Calculated properties

## orthorhombic AlZnCuSb2 (Pmmm, no. 47)
DFT-PBEsol results
density of states at the Fermi energy: 0.432 states/eV per atom

## orthorhombic NbTa2Si6 (C222, no. 21), ε_biax = -1.5% in the (001) plane, all other strains zero
DFT-PBE results
density of states at the Fermi energy: 0.364 states/eV per atom
E_strain: 9.559 meV per atom
mean in-plane stress σ∥ (positive = tensile): -7.091 GPa

## hexagonal Zn2AsI (P-6m2, no. 187)
DFT-PBEsol results
density of states at the Fermi energy: 0.202 states/eV per atom
mean Fermi speed: 5.899 10⁵ m/s

## monoclinic AuCdP3 (C2/m, no. 12), ε_biax = -3% in the (010) plane, all other strains zero
WC results
density of states at the Fermi energy: 0.233 states/eV per atom
E_strain: 18.80 meV per atom
mean in-plane stress σ∥ (positive = tensile): -5.471 GPa

## cubic Mo (Im-3m, no. 229)
DFT-PBEsol results
density of states at the Fermi energy: 0.585 states/eV per atom
mean Fermi speed: 8.199 10⁵ m/s

## monoclinic CuSbS2 (C2/m, no. 12)
DFT-PBEsol results
density of states at the Fermi energy: 0.142 states/eV per atom

## tetragonal SnBaO2S (P4/mmm, no. 123)
DFT-PBE results
density of states at the Fermi energy: 0.146 states/eV per atom

## rhombohedral ZnSiPSb (R3m, no. 160), at the lattice parameters of ZnSiPBi
PBE+SOC results
density of states at the Fermi energy: 0.549 states/eV per atom
mean Fermi speed: 4.303 10⁵ m/s

## tetragonal ordered MnGa0.5Al0.5Ge (P4mm, no. 99), (110) in-plane biaxial strain of -2.4%
LDA (VWN) results
density of states at the Fermi energy: 0.797 states/eV per atom
spin polarization around the Fermi energy: -70.13 %
largest atomic spin magnetic moment: 1.504 Bohr magnetons

## cubic Bi (Fm-3m, no. 225)
SCAN results
density of states at the Fermi energy: 0.705 states/eV per atom
mean Fermi speed: 12.63 10⁵ m/s

## orthorhombic WV (Cmmm, no. 65), (001) in-plane biaxial strain of +2%
DFT-PBE results
density of states at the Fermi energy: 0.893 states/eV per atom
mean Fermi speed: 5.003 10⁵ m/s
mean in-plane stress σ∥ (positive = tensile): 7.067 GPa

## rhombohedral Al2PBi (R3m, no. 160)
DFT-PBEsol results
density of states at the Fermi energy: 0.032 states/eV per atom